First-principles data

| Crystal | System | Functional | Remark | Activation energy (E_a) relative to the adsorbed reactant state [eV] |
|---|---|---|---|---|
| the reaction SiH* → H* + Si* on Rh(100) | - | r²SCAN+rVV10//rev-vdW-DF2 | the same calculation in rev-vdW-DF2 missed its lab check; the saddle is mainly another motion than the bond's breaking | 0.56 |
| Ir(cyclo[CH2CHCHCHCHCH])(MeCp)(a) → Ir(MeCp)(a) + cyclo[CH2CHCHCHCHCH](a) on the Ir(100) facet | - | optB88-vdW//rev-vdW-DF2 | the same calculation in rev-vdW-DF2 missed its lab check; a bond is so stretched that an adsorbate may be little more than its pieces; an adsorbate's ring lies on the surface, and has nearly left its metal; the barrier may be too low, as DFT didn't follow the whole path | 0.37 |
| the reaction CH3CH2I* → CH2CH2I* + H* on Ru(0001) precovered with 1.3 cod per nm² | 1.59 nm² cell, cod: 1,5-cyclooctadiene | r²SCAN+rVV10//rev-vdW-DF2 | the same calculation in rev-vdW-DF2 missed its lab check on clean surfaces' barriers; the saddle is mainly another motion than the bond's breaking; a reactant or product has no intact minimum; further bonds break past the saddle | 0.12 |
| decomposition of surface-bound Mo(CH2CHCHCH2)3 to surface-bound Mo(CH2CHCHCH2)2(CH2CHCCH2) and H on Mo(110) with 11.4 coadsorbed O atoms per nm² | slab area 1.75 × 10⁻¹⁴ cm² per cell | r²SCAN+rVV10//rev-vdW-DF2 | the same calculation in rev-vdW-DF2 missed its lab check on clean surfaces' barriers; the layer has a lower arrangement that the search missed; the barrier may be far too high, as the path may not begin at the reactant's lowest pose; the layer rearranges into a higher form than its reference, and a lower one may exist | 1.44 |